According to PBEsol, TiCrGe (P-62m, No. 189) has an elastic shear modulus of 80 GPa and a tensile modulus of 208 GPa. According to r²SCAN+rVV10, Mg$_{2}$HfSe$_{4}$ (Cmmm, No. 65) has a density of 5.60 g/cm³, an energy above the lowest-energy combination of other phases of 23 meV per atom and a cohesive energy of 4.50 eV per atom.